Simulation summary

HCHO* on Ir(111) with C5H5 preadsorbed at 1.9 nm⁻², surface cell area 1.61 nm² / r2SCAN+rVV10//rev-vdW-DF2 (remark: the same calculation in rev-vdW-DF2 missed its lab check on clean surfaces; an adsorbed state may be short-lived; the layer has a lower arrangement that the search missed; the clean surface's cell may differ in width) / change in adsorbate binding energy from the clean surface (positive = weakened, negative = strengthened) 0.05 eV
CH₃O adsorbed on the (0001) face of ruthenium after preadsorption of 1.9 C5H4CH3 groups per nm², surface cell area 1.59 nm² / RPBE//rev-vdW-DF2 (remark: the same calculation in rev-vdW-DF2 missed its lab check on clean surfaces; the clean surface's cell may differ in width) / change in adsorbate binding energy from the clean surface (positive = weakened, negative = strengthened) 0.15 eV
NH₃ on acac-precovered Mo(110) (2.3 acac/nm²), 1.75 nm² cell, acac: acetylacetonate / optB88-vdW//rev-vdW-DF2 (remark: the same calculation in rev-vdW-DF2 missed its lab check on clean surfaces; the layer has a lower arrangement that the search missed; the clean surface's cell may differ in width) / change in adsorbate binding energy from the clean surface (positive = weakened, negative = strengthened) -0.02 eV
H₂ adsorbed on the (211) face of rhodium after preadsorption of 2.2 C5H4CH3 groups per nm², surface cell area 1.78 nm² / r2SCAN+rVV10//rev-vdW-DF2 (remark: the same calculation in rev-vdW-DF2 missed its lab check on clean surfaces; an adsorbed state may be short-lived; it may split as it lands; the slab's lower magnetic state isn't used; the clean surface's cell may differ in width) / change in adsorbate binding energy from the clean surface (positive = weakened, negative = strengthened) 0.20 eV
SiHCl2 adsorbed on Si-terminated TaSi2(10-12) precovered with 7.9 Br per nm², 1.53 nm² cell / r2SCAN+rVV10//rev-vdW-DF2 (remark: the same calculation in rev-vdW-DF2 missed its lab check on clean surfaces; the surface itself rearranges; the layer rearranges into a higher form than its reference, and a lower one may exist; an adsorbed state may be short-lived; the layer has a lower arrangement that the search missed; may include a further rebuilding of the surface) / change in adsorbate binding energy from the clean surface (positive = weakened, negative = strengthened) 1.35 eV
atomic Cl adsorbed on Si-terminated CoSi2(111) precovered with 2.7 Me-amd per nm², 1.49 nm² cell, Me-amd: N,N'-dimethylacetamidinate / RPBE//rev-vdW-DF2 (remark: the same calculation in rev-vdW-DF2 missed its lab check on clean surfaces; the layer rearranges into a lower form than its reference; the layer has a lower arrangement that the search missed; the clean surface's cell may differ in width) / change in adsorbate binding energy from the clean surface (positive = weakened, negative = strengthened) -0.32 eV
Mo((CH3)3CN)2(N(CH3)2)2 adsorbed on Si-terminated tetragonal MoSi2(112) precovered with 4.8 CH3 per nm², surface cell area 1.65 nm² / RPBE//rev-vdW-DF2 (remark: the same calculation in rev-vdW-DF2 missed its lab check on clean surfaces; it binds differently on the clean surface) / change in adsorbate binding energy from the clean surface (positive = weakened, negative = strengthened) 0.43 eV
atomic H adsorbed on Al-terminated RuAl(100) precovered with 3.1 (Cp) per nm², surface cell area 1.61 nm² / r2SCAN+rVV10//rev-vdW-DF2 (remark: the same calculation in rev-vdW-DF2 missed its lab check on clean surfaces; the clean surface's cell may differ in width) / change in adsorbate binding energy from the clean surface (positive = weakened, negative = strengthened) -0.15 eV
Ti(C₆H₆)₂ adsorbed on a silicon-terminated C54 TiSi₂(111) surface already carrying 7.7 CH₃ per square nanometer, surface cell area 1.82 nm² / r2SCAN+rVV10//rev-vdW-DF2 (remark: the same calculation in rev-vdW-DF2 missed its lab check on clean surfaces; the surface itself rearranges; it binds differently on the clean surface) / change in adsorbate binding energy from the clean surface (positive = weakened, negative = strengthened) 0.56 eV
CO adsorbate on the silicon-terminated (111) face of NiSi₂ already covered by 10.4 additional silicon atoms per square nanometer, surface cell area 1.15 nm² / optB88-vdW//rev-vdW-DF2 (remark: the same calculation in rev-vdW-DF2 missed its lab check on clean surfaces; it binds differently on the clean surface) / change in adsorbate binding energy from the clean surface (positive = weakened, negative = strengthened) 0.02 eV
SiH₂I₂ on Ni/Si-terminated NiSi(111) in the presence of preadsorbed chlorine (6.9 × 10¹⁴ atoms/cm²), surface cell area 1.16 nm² / rev-vdW-DF2 (remark: this method missed its lab check on clean surfaces; it may split as it lands; an adsorbed state may be short-lived; it binds differently on the clean surface) / change in adsorbate binding energy from the clean surface (positive = weakened, negative = strengthened) 0.21 eV
Cu(acac)2 adsorbed on Al-terminated θ-CuAl2(001) precovered with 5.5 C2H5 per nm², 1.83 nm² cell, acac: acetylacetonate / RPBE//rev-vdW-DF2 (remark: the same calculation in rev-vdW-DF2 missed its lab check on clean surfaces; the surface itself rearranges; the layer rearranges into a higher form than its reference, and a lower one may exist; an adsorbed state may be short-lived; it may split as it lands; the clean surface was searched harder than the layer) / change in adsorbate binding energy from the clean surface (positive = weakened, negative = strengthened) 6.06 eV
CH₃C(CH₂)CH₃ adsorbate on the silicon-terminated (110) face of Mo₃Si already covered by 14.8 additional silicon atoms per square nanometer, surface cell area 1.35 nm² / RPBE//rev-vdW-DF2 (remark: the same calculation in rev-vdW-DF2 missed its lab check on clean surfaces; the surface itself rearranges; the layer rearranges into a higher form than its reference, and a lower one may exist; an adsorbed state may be short-lived; the layer has a lower arrangement that the search missed; it binds differently on the clean surface) / change in adsorbate binding energy from the clean surface (positive = weakened, negative = strengthened) -0.71 eV